At the rev-vdW-DF2//r²SCAN+rVV10 level, the reaction AlMe3 → AlMe2* + Me* (AlMe3 = trimethylaluminium) at a full inhibitor layer of bis(dimethylamino)dimethylsilane (bound by SiMe2(NMe2)2 → SiC4H12N* + C2H6N*; 1.3 per nm²), less one molecule per cell, on bare (110) face of tungsten (lateral cell area: 1.48 nm²) (remark: not checked against measurements; from a constrained structure, not a true saddle) shows a saddle-point energy relative to the isolated reactants of -1.68 eV and an activation barrier from the adsorbed state of 0.21 eV. At the rev-vdW-DF2//r²SCAN+rVV10 level, the reaction O-H* + MoO2Cl2 → O-MoO2Cl* + HCl at a full inhibitor layer of trimethoxy(propyl)silane (bound by Si(nPr)(OMe)3 + H* → SiC5H13O2* + CH4O; 2.8 per nm²) on amorphous SiO2 with 4.1 OH per nm² (1.45 nm² cell) (remark: not checked against measurements; one patch of a glass that a learned potential made; the slab has a lower form) shows a saddle-point energy relative to the isolated reactants of 1.21 eV, an activation barrier from the adsorbed state of 1.54 eV, a ΔE_rxn (separated reactants → adsorbed products) of 1.19 eV and an energy of the separated products relative to the separated reactants of 0.79 eV.